Simulation summary

crystal & case & method & remark & result \\
\hline
bare bixbyite In2O3(111) & Si atom (in ClH2Si; bonded to 2 H and Cl, and to O of the surface) of reacted SiH2Cl2 (split into ClH2Si (on O) and Cl (on In)), coverage 0.56 per nm² & r2SCAN ΔSCF on r2SCAN+rVV10 geometries & not checked against measurements; other products may be lower & core-level Si 2p3/2 binding-energy shift (relative to Si bonded to 2 H and 2 Cl in gaseous SiH2Cl2) -1.14 eV; initial-state part of the Si 2p3/2 shift (relative to Si bonded to 2 H and 2 Cl in gaseous SiH2Cl2) 0.00 eV; final-state (screening) part of the Si 2p3/2 shift (relative to Si bonded to 2 H and 2 Cl in gaseous SiH2Cl2) -1.14 eV \\
Co(0001) surface carrying 6.3 adsorbed chlorine atoms per nm², with no termination before adsorption & removal of one surface atom as CoCl2(g), 0.63 nm² cell & rev-vdW-DF2//r2SCAN+rVV10 & not checked against measurements; an upper bound & removal energy (at the easiest site found, with any ligands taken from the surface) 5.79 eV \\
amorphous phase of Al3O3N & one triplet O2 molecule, at one cell's lowest site, centred 2.15 Å from the nearest atom of the undisturbed glass, closest contact O to Al 1.95 Å, at rest & r2SCAN+rVV10 & a learned potential made the glass; bonds of the glass change; the search can miss sites where the gas takes an electron or reacts; the gas is partly an ion, which semilocal DFT favours; some of the gas's spin passes to the glass & harmonic wavenumber of the guest with the glass held still (highest mode) 1150 cm-1; harmonic wavenumber of the guest with the glass held still (2nd highest mode) 560 cm-1; harmonic wavenumber of the guest with the glass held still (3rd highest mode) 390 cm-1; harmonic wavenumber of the guest with the glass held still (4th highest mode) 320 cm-1; harmonic wavenumber of the guest with the glass held still (5th highest mode) 300 cm-1; harmonic wavenumber of the guest with the glass held still (6th highest mode) 200 cm-1 \\
one Na atom on free-standing monolayer 1H-MoS2 with two S vacancies, one in each face and as close as they can be, at 4% biaxial tension & - & HSE06+rVV10 on r2SCAN+rVV10 geometries & not checked against measurements; the highest hop lies on one face, not in the crossing & barrier to pass through the sheet from where it lands 1.69 eV \\